formula; symmetry; theory; longitudinal acoustic velocity (polycrystalline average) [km/s]; vt (polycrystal) [km/s]; θD from the mean sound velocity [K]
double perovskite barium magnesium tungstate; Fm-3m; r2SCAN; 5.860; 3.392; 472.5
La4Ni3PtSi4; C2; PBEsol; 4.609; 2.209; 271.6
Ba2CdSeO6; Fm-3m; PBEsol; 5.536; 3.017; 420.4
Ti6ZnAl; Pm-3; PET-OMAD-S (machine-learned potential); 6.020; 3.281; 434.8
GdYO2F2; C2/m; r2SCAN; 5.984; 3.209; 448.4
Pd4Ni; Immm; PBEsol; 5.010; 2.371; 330.7
Sr2PdAuN; P4/mmm; PBEsol; 3.901; 2.161; 257.3
Mg3Ga; Pm-3m; PET-OMAD-S (machine-learned potential); 4.822; 2.678; 326.9